At the r²SCAN+rVV10 level, 3-hexyne adsorbed on hydroxylated monoclinic ZrO2(-111), with 4.5 bridging OH per nm² (coverage 0.75 per nm², intact) shows a shortest adsorbate-surface H(ads)···Zr(surf) contact (non-bonded) of 2.83 Å.